Computed values

When Sr3LaSi8 [R32] is calculated with r2SCAN, the average volume per atom is 23.1 Å³/atom.